Computed values

amorphous InGaO_x (In/Ga = 1/5), nearest metal to an H on metal at an O vacancy holding one H (charge -1; with two electrons trapped on metals)
functional: HSE06 ΔSCF on r2SCAN geometries
remark: not checked against measurements; a learned potential made the glass; without the cell's charged background, about 0.2 eV higher per unit of positive charge; some sites include a lasting rearrangement of the glass; most sites are probably less stable than at charge +1
mean Ga 2p core-level binding-energy shift over 6 Ga sites (relative to the Ga mean in the defect-free film): -0.15 eV
ΔEB(Ga 2p) relative to the Ga average in the defect-free film (minimum of 6 Ga sites): -0.39 eV
Eb(Ga 2p, highest of 6 Ga sites) − Eb(Ga 2p, defect-free film mean): 0.13 eV

gaseous GaMe2(OEt), name: ethoxodimethylgallium
functional: PBE0-D3(BJ)//ωB97X-D3(BJ)
remark: not checked against measurements; the ion is at best metastable
EA (adiabatic): 0.05 eV
VDE of the anion: 0.97 eV

molecular O2 trapped interstitially in an amorphous In/Ga/Zn oxide, In:Ga:Zn = 1:2:1, at a site next to a void, relaxing in charge state 0 to triplet O2 with one O not bonded to any metal and the other bonded to Zn at 2.46 Å, Fermi level at the CBM, relative to O2 gas
functional: r2SCAN meta-GGA
remark: a learned potential made the glass; not checked against measurements, and a related check on crystals missed; without dispersion; one site in one model
defect formation energy, q = 0: 0.22 eV
defect formation energy, q = -1: -0.07 eV
defect formation energy, q = -2: -0.47 eV

gas-phase dissociative electron attachment e⁻ + SiH3(NHMe) → SiH2(NHMe) + H⁻
functional: CCSD(T)//ωB97X-D3(BJ)
remark: not checked against measurements
thermochemical onset at 0 K: 3.11 eV

methylated amorphous SiO2 with 2.8 Si-CH3/nm² and 1.4 OH/nm² (model of SiOCH), full inhibitor layer of octylphosphonic acid (bound by OctPO3H2 + OH* → PC8H18O3* + H2O), in-plane cell area 1.45 nm², areal density of 0.7 molecules/nm²
functional: r2SCAN+rVV10
remark: another form might fill its gaps; one patch of a glass that a learned potential made; the slab may have a lower form
E_HOMO − E_vac of the slab: -7.05 eV
lowest unoccupied state of the slab, referenced to vacuum: -1.21 eV

Mo (space group Im-3m, #229), free-standing [111] nanowire (d = 1.64 nm), 37-atom repeat unit, axial transport at 300 K
functional: PBEsol + non-self-consistent spin-orbit coupling on rescaled r2SCAN geometries
remark: not checked against measurements; the k-mesh may miscount a channel
ballistic conductance Gb with EF shifted by -0.2 eV: 33.0 G₀
ballistic conductance Gb with EF shifted by -0.1 eV: 35.3 G₀
ballistic conductance Gb with EF shifted by +0.1 eV: 36.7 G₀
ballistic conductance Gb with EF shifted by +0.2 eV: 40.8 G₀

β-Ga2O3 (space group C2/m, #12), nitrogen in an interstitial position, charge +2, spin 1/2, about C1 symmetry, nucleus: Ga with 4 O at 1.83 to 1.89 Å, 2.86 Å from the atom with the most spin
functional: r2SCAN on HSE06 geometries
remark: the isotropic part lacks core polarization; in a test radical the isotropic part was over 25% off the all-electron value
Fermi contact term for ⁶⁹Ga: -7.83 MHz
⁶⁹Ga anisotropic hyperfine parameter b (A∥ = a + 2b): 0.94 MHz

4H-SiC (space group P6_3mc, #186), carbon-site phosphorus, Wyckoff 2a site, 4-fold coordinated by Si, mean neighbour distance 1.89 Å
functional: HSE06 hybrid DFT
remark: a further charge may be stable; this method missed its lab check
most positive stable charge: 1 e
minimum stable charge q_min: 0.00 e

wurtzite GaN with Zn on 8.33% of the cation sites and Ta on 4.17% of the cation sites, stress-free, one quasi-random Ga42Zn4Ta2N48 cell
functional: HSE06 on r2SCAN+rVV10 geometries
remark: this method missed its lab check
calculated band gap (counting any defect levels): 3.0 eV

Si-Si bond cleavage in SiH2(OH)-SiH2SiH3 (a cluster model of silicon) by F⁻ in aqueous solution, explicit solvation by 3 further H2O, 1 mol dm⁻³ etchant, by an associative mechanism
functional: DLPNO-CCSD(T)/CBS//B3LYP-D4 plus ωB97M-V/SMD solvation
remark: this method missed its lab check
Gibbs free energy barrier at 25 °C (largest rise from the reactants or any preceding minimum): 53.5 kJ/mol
per-bond log10 TST rate (rate in s⁻¹) for 1 M etchant at T = 25 °C: 3.4

a-InGaZnO (In:Ga:Zn = 1:1:2), Zn atom (bonded to 5 O at 1.93 to 2.32 Å), pristine, quenched model 6
functional: r2SCAN meta-GGA
remark: such values missed their lab check; a learned potential made the glass
⁶⁷Zn NQCC (C_Q): -23.1 MHz
asymmetry parameter of the nuclear quadrupole interaction: 0.50

polar Pca2_1 Hf0.5Zr0.5O2(001) slab between the (110) faces of two molybdenum electrodes shorted together, 8 cation planes thick, ordered alloy, bcc Mo strained to fit the film, abrupt single-domain model, polarization counted from cubic fluorite, polarized from bottom to top, with one O vacancy between cation planes 3 and 4 from the bottom, on a site that is fourfold in the bulk, one per 79 Å², neutral cell, planes counted from the interface that the polarization points away from
functional: r2SCAN+rVV10
remark: not checked against measurements
out-of-plane polar cation–anion displacement in cation layer 2: 0.27 Å
out-of-plane polar cation–anion displacement in cation layer 3: 0.28 Å
out-of-plane polar cation–anion displacement in cation layer 4: 0.29 Å
out-of-plane polar cation–anion displacement in cation layer 5: 0.29 Å
out-of-plane polar cation–anion displacement in cation layer 6: 0.29 Å
out-of-plane polar cation–anion displacement in cation layer 7: 0.29 Å

adsorbate-free Si(100) with buckled Si-Si dimers in a p(2×2) arrangement, surface Si atom (bonded to H and 3 Si; 0.3 Å below the adsorbate-free surface's top heavy atom) beside reacted HI (split into I (on Si) and H (on Si)), surface coverage 0.85 nm⁻²
functional: r2SCAN ΔSCF on r2SCAN+rVV10 geometries
remark: its lab check passed, but had no case like this; other products may be lower
binding energy Eb of the silicon 2p3/2 level with respect to the vacuum level of the surface without adsorbates (calibrated to one measured line): 104.60 eV
Si 2p3/2 binding energy shift relative to the substrate peak: 0.36 eV
initial-state Si 2p3/2 chemical shift referenced to the substrate signal: 0.14 eV
final-state contribution to the Si 2p3/2 core-level shift relative to the substrate peak: 0.22 eV

Na interstitial in a-ZrSiO4, net charge +1, mean of the cells
functional: DD-PBE0 on r2SCAN geometries
remark: not checked against measurements; a learned potential made the glass
ΔE‡ for 10 Å migration from the lowest-energy site: 1.59 eV

clean Co(0001), C atom (bonded to 3 H and C) of intact adsorbed EtOH, surface coverage 1.19 nm⁻²
functional: r2SCAN ΔSCF on r2SCAN+rVV10 geometries
remark: not checked against measurements; the hole is probably overscreened in this small cell
core-level C 1s binding-energy shift (relative to C bonded to 3 H and C in gaseous EtOH, after adding the adsorbate-free surface's work function): -0.74 eV
final-state (screening) part of the C 1s shift (relative to C bonded to 3 H and C in gaseous EtOH, after adding the adsorbate-free surface's work function): -2.18 eV

F2 on the hydroxylated (0001) surface of hexagonal La2O3 carrying 10.0 OH groups per nm², coverage 0.83 per nm², reacted: split into 2 × F (on La), 1 F-F bond opened
functional: HSE06-D3//r2SCAN+rVV10
remark: not checked against measurements; one of several forms of this termination; the surface is metastable, as it has a lower form
reactive adsorption energy from the gas (negative if exothermic): -5.75 eV

gas-phase reaction Sn(NEt2)4 → Sn(NEt2)3 + NEt2
functional: PBE0-D3(BJ)
Sn-N bond length to the leaving ligand in the reactant: 2.047 Å
total Wiberg-Mayer bond order to the leaving ligand: 0.76
relaxed force constant of the cleaved bond, before cleavage: 237 N/m
QTAIM charge of the leaving ligand in the reactant: -0.53 e
ΔE_elec for dissociation into unrelaxed fragments: 267 kJ/mol

cyclo[CCH2CH2CHCHCH2CH2CH] adsorbed on Ir(111) precovered with 3.9 O per nm², 1.03 nm² cell
functional: rev-vdW-DF2
remark: this method missed its lab check on clean surfaces
energy of formation from CH4(g) and H2(g): 6.50 eV
adsorption energy penalty vs. the clean surface (positive = weaker binding): 0.31 eV

the gas-phase reaction Zr(iBu)4 → Zr(iBu)3 + iBu
functional: ωB97M-V//PBE0-D3(BJ)
remark: not checked against measurements
DH_298 (bond dissociation enthalpy): 306.1 kJ/mol
Gibbs free energy of reaction at 298 K and 1 bar: 245 kJ/mol
Gibbs free energy of reaction at 500 K and 1 bar: 201 kJ/mol
Gibbs free energy of reaction at 700 K and 1 bar: 157 kJ/mol

adsorbate-free (111) surface of CoSi2 with Si/Co/Si as its top three atomic layers, surface Co atom (bonded to 7 Si, and to Cl of the adsorbate; 0.5 Å below the adsorbate-free surface's top heavy atom) beside reacted SiMeCl3 (split into CH3Cl2Si (on Co and Si) and Cl (on Co and Si)), surface coverage 0.91 nm⁻²
functional: PBEsol ΔSCF on r2SCAN+rVV10 geometries
remark: its lab check passed, but had no case like this; its calibration, in a metal, may not carry over; other products may be lower
Co 2p3/2 XPS peak position on a Fermi-referenced binding-energy scale calibrated with one measured line: 778.35 eV

α-Al2O3, manganese in an interstitial position, chemical potentials referenced to the elemental phases
functional: HSE06 hybrid DFT
remark: a lower state may be missing; a hybrid suits this metal reservoir poorly; not checked against measurements
midgap formation energy: 5.08 eV
lowest-formation-energy charge state at midgap: 2 e
E_f(q = +4, EF = E_VBM): -6.78 eV
E_f(q = +3, EF = E_VBM): -5.89 eV
E_f(q = +2, EF = E_VBM): -3.02 eV
E_f(q = +1, EF = E_VBM): 1.80 eV

amorphous Ta2O5 with 4.7 OH per nm², carrying the product of O-H* + Ru(EtCp)2 → O-Ru(EtCp)* + EtCpH, reaction Ru(EtCp)* + H2 → RuH(EtCp)* + H* (with that H on an atom that held the fragment), 1.27 nm² cell, gas at 10 Pa
functional: transition-state theory on optB88-vdW//r2SCAN+rVV10
remark: not checked against measurements; one patch of a glass that a learned potential made; the adsorbed molecule has a nearly broken bond; the product can fall back, so it assumes a further step that takes 1 s; the slab has a lower form
log10 of the site-normalized net reaction rate in s⁻¹ at 150 °C, with competing channels neglected: -16.0
log10 of the site-normalized net reaction rate in s⁻¹ at 250 °C, with competing channels neglected: -14.9
log10 of the site-normalized net reaction rate in s⁻¹ at 350 °C, with competing channels neglected: -14.3
log10 of the site-normalized net reaction rate in s⁻¹ at 450 °C, with competing channels neglected: -13.8

aqueous cleavage of the Sn-O bond of Sn(OH)3-OIn(OH)2(H2O) (a cluster model of an oxide of In, Ga, Zn or Sn, such as IGZO or ITO) by acid hydrolysis with H3O⁺, 3 further explicit waters, etchant at 1 mol/L
functional: PBE0-D3(BJ)/SMD//B3LYP-D4
remark: this method missed its lab check; includes the metal's uptake of water; the metal may hold too few waters; forms with a further bridge, which can be much lower, were left out
ΔG(separated reactants → reactant complex) at 25 °C: -96.3 kJ/mol
ΔG of the product complex vs. separated reactants (25 °C): -69.9 kJ/mol

two-atom system of uncharged Ar and Rh in free space, classical trajectories on the repulsive branch of the lowest potential curve found, at the stated c.m. energy
functional: scalar-relativistic ωB97M-V
remark: not checked against measurements
momentum-transfer cross section at 100 eV: 3.86 Å²
momentum-transfer cross section at 300 eV: 2.39 Å²
momentum-transfer cross section at 1000 eV: 1.29 Å²
momentum-transfer cross section at 3000 eV: 0.629 Å²

vapor-phase ligand metathesis of SiH2Cl2 with BH3 giving SiH3Cl and BH2Cl
functional: ωB97X-D3(BJ)
entropy of reaction at 298 K and 1 bar: 10.1 J/(mol K)
ΔZPE_rxn: 1.9 kJ/mol

SiMe2(NMe2)2 adsorbed on β-Si3N4(0001) with 6.0 OH and 6.0 NH per nm², adsorbed without dissociation, 0.67/nm²
functional: rev-vdW-DF2//r2SCAN+rVV10
remark: not checked against measurements; the surface is metastable, as it has a lower form
Ead (negative values indicate attraction to the surface): -0.92 eV

monoclinic ZrO2 (space group P2_1/c, #14), silver in an interstitial position, ground-state configuration along the migration path
functional: GGA-PBEsol
remark: a rival form or path lies close; not checked against measurements
lowest of the three principal elastic dipole components, charge +1, Fermi level pinned to the VBM (positive = lattice dilation): 6.7 eV
second-largest principal value of the elastic dipole tensor Pij at q = +1 with the Fermi level at the valence band edge (positive sign for expansion): 12.9 eV
P_max(q = +1, EF = E_VBM), largest eigenvalue of the elastic dipole tensor (positive = expansion): 16.9 eV

shorted ZrO2-based FeCAP (Pca21 phase, (001) orientation) with NiSi2(001) electrodes terminated by nickel, 8 cation planes in the film, lattice mismatch taken up by straining the CaF2-type NiSi2, sharp-interface monodomain model, polarization relative to the cubic fluorite parent
functional: HSE06 band edges on the r2SCAN+rVV10 line-up
remark: this method missed its lab check; the electrode is strained by up to 5.8%
electron barrier height for polarization directed away from the interface: 2.81 eV
conduction-band offset from the electrode Fermi level (P toward the interface): 2.94 eV
p-type Schottky barrier with polarisation pointing away from the interface: 2.71 eV
hole barrier Φh at the interface with positive bound polarization charge: 2.58 eV

amorphous HfO2 with 6.7 OH/nm², reaction O-H* + HfCl4 → O-HfCl3* + HCl at a full inhibitor layer of acetic acid (bound by AcOH + OH* → C2H3O2* + H2O; 6.7 per nm²), less one molecule per cell,, A = 1.19 nm², P = 10 Pa
functional: transition-state theory on optB88-vdW//r2SCAN+rVV10
remark: not checked against measurements; from a constrained structure, not a true saddle; one patch of a glass that a learned potential made; with estimated vibrations
activation energy of the reaction from the adsorbed state, from the local Arrhenius slope at 250 °C: 1.69 eV
base-10 logarithm of the unimolecular rate constant from the adsorbed state in s⁻¹ at 250 °C: -3.1
decadic logarithm of the reaction probability per incident molecule at 250 °C: -5.5

O at the coincidence interface of Rh(111) with N-terminated WC-type TaN(0001), substituting on the most compressed Rh site, one solute atom per 1.00 nm², matched at 16:13 surface cells, rotated by 13.9°, TaN strained by 1.5% and 1.5%
functional: r2SCAN meta-GGA
remark: not checked against measurements; an idealized interface, with no sites tried inside the TaN; the solute relaxes over 1 Å off that site
ΔE_seg from a bulk Rh interstitial site (negative = attractive): 0.12 eV

cleavage of the CF2C–F bond in gas-phase C2F3, parent molecule: trifluorovinyl radical
functional: PBE0-D3(BJ)//ωB97X-D3(BJ)
remark: not checked against measurements
dissociation energy at 0 K: 4.78 eV

wurtzite CdS (space group P63mc), Mo on Cd's site
functional: DD-RSH-CAM
emission FWHM at 300 K for hole capture in charge state +1: 0.46 eV